B2 CoFe in Pm-3m, cubic | LAK | magnetic moment 2.41 μB per atom; vs experimental value: saturation moment per atom 2.4 μB (nearly complete atomic order)
rhombohedral Al2NP in R3m, rhombohedral | vdW-DF2 (remark: without LO-TO splitting) | highest zone-center phonon 612 cm⁻¹
Hf3TeSe2H3I3 in Cm | r2SCAN+D3(BJ) | formation energy -1.10 eV per atom
cubic LuNi4Ga in F-43m, cubic | r²SCAN | electron-phonon coupling constant λ 0.415 | electrons' mean free path at 300 K 3.456 nm